Simulation summary

With rev-vdW-DF2, we obtain for the band of the bend of OH bonded to two Al (the 5th highest in wavenumber of 7 such; 2 modes per cell) at the reacting site before the step O-H* + (O)2MoF4* → (O)3MoF3* + HF (earlier: MoF6 binds at O-H and loses F as HF, then the grafted group loses F as HF to another O-H) on hydroxylated α-Al$_{2}$O$_{3}$(0001) with a bridging OH density of 15.3 nm⁻² (1.4 nm² cell) (remark: such values missed their lab check in r2SCAN+rVV10; less sure, as it couples to atoms that were held) a harmonic wavenumber (intensity-weighted mean) of 782 cm-1.
With PBEsol, we obtain for the band of the bend of OH bonded to Si (mixed with the Si-O stretch of OH bonded to Si; motion of the slab's own bonds; 4 modes per cell) at the reacting site before the step La-O-H* + HfCl4 → La-O-HfCl3* + HCl (earlier: LaCp3 binds at O-H and loses Cp as CpH, then H2O replaces the grafted group's Cp with OH, releasing CpH (twice)) on α-cristobalite SiO2(101) with 4.9 single silanols per nm² (1.6 nm² cell) (remark: such values missed their lab check in r2SCAN+rVV10; other bonds also changed, which the equation doesn't show) a harmonic wavenumber (intensity-weighted mean) of 944 cm-1.
With rev-vdW-DF2, we obtain for the band of the antisymmetric Mo-O stretch of O bonded to two Hf and Mo (mixed with the symmetric Hf-O stretch of O bonded to two Hf and Mo; the lower in wavenumber of 2 such; one mode per cell) at the reacting site after the step O-H* + O-MoO2Cl* → (O)2MoO2* + HCl (earlier: MoO2Cl2 binds at O-H and loses Cl as HCl) on OH-terminated monoclinic HfO$_{2}$(001) (7.6 bridging OH nm⁻²) (1.1 nm² cell) (remark: such values missed their lab check in r2SCAN+rVV10; the product may have lower forms; less sure, as it couples to atoms that were held) a harmonic wavenumber of 541 cm-1.
Calculations on the band of the bend of CH bonded to two C and Ru (mixed with the bend of CH bonded to two C; the 2nd highest in wavenumber of 6 such; one mode per cell) at the reacting site before the step C5H5* + H* → CpH (earlier: CpH dissociates at a bond to H) on Ru(0001) (clean) (1.0 nm² cell) with r²SCAN+rVV10 (remark: such values missed their lab check in r2SCAN+rVV10) yield a harmonic wavenumber of 1239 cm-1 and a harmonic wavenumber with D in place of H of 970 cm-1.
With r²SCAN+rVV10, we obtain for a gain peak (mostly the Si-H stretch of SiH bonded to four Mo) in the infrared difference spectrum (after less before, reacting groups only, field normal to the surface, 20 cm-1 line width) of the step SiH2Cl* → SiH2* + Cl* (earlier: SiH2Cl2 dissociates at its bond to Cl) on bare Mo(110) (1.1 nm² cell) (remark: such values missed their lab check in r2SCAN+rVV10; the product may have lower forms) a harmonic wavenumber of 2178 cm-1.
Calculations on the band of the symmetric Mo-O stretch of O bonded to Mo (one mode per cell) at the reacting site before the step O-H* + O-MoO2Cl* → (O)2MoO2* + HCl (earlier: MoO2Cl2 binds at O-H and loses Cl as HCl) on amorphous InGaZnO$_{4}$ with 6.9 OH/nm² (1.2 nm² cell) with r²SCAN+rVV10 (remark: such values missed their lab check in r2SCAN+rVV10; one small patch, and a learned potential made the glass) yield a harmonic wavenumber of 986 cm-1 and a harmonic wavenumber with D in place of H of 986 cm-1.
Calculations on a gain peak (mostly the antisymmetric deformation of CH3 bonded to N) in the infrared difference spectrum (after less before, reacting groups only, field normal to the surface, 20 cm-1 line width) of the step N-H* + Hf(NMe2)4 → N-Hf(NMe2)3* + HNMe2 on a-Si$_{3}$N$_{4}$ surface (4.3 NH$_{2}$ nm⁻², 4.3 NH nm⁻²) (1.2 nm² cell) with r²SCAN+rVV10 (remark: such values missed their lab check in r2SCAN+rVV10; one small patch, and a learned potential made the glass; the product may have lower forms) yield a harmonic wavenumber of 1504 cm-1.
Calculations on the band of the Ge-Si stretch of SiH bonded to two Cl and Ge (one mode per cell) at the reacting site after the step SiH2Cl2(g) → SiHCl2* + H* (at neighbouring atoms of two dimers in one row (bare Ge and bare Ge)) on silicon (001) (clean, 2x1 reconstruction) (2.4 nm² cell) with rev-vdW-DF2 (remark: the product may have lower forms) yield a harmonic wavenumber of 339 cm-1.
Calculations on a nearest-neighbor N$_\text{S}$–F$_\text{S}$ pair in molybdenite (MoS$_{2}$) [P6$_{3}$/mmc, #194] (2H polytype, at the measured lattice, charge -1, Cs symmetry, local vibrational mode: the highest of 5) with HSE06 yield a harmonic wavenumber of 596 cm-1.
Calculations on Ca on Ga's site next to interstitial Be in wurtzite GaN [P63mc] (charge +1, C1 but nearly Cs symmetry, local vibrational mode: the 4th highest of 9 found about its light atoms, in a phonon gap) with r²SCAN (remark: its lab check passed, but had no case like this; further local modes may be missing) yield a harmonic wavenumber of 524 cm-1.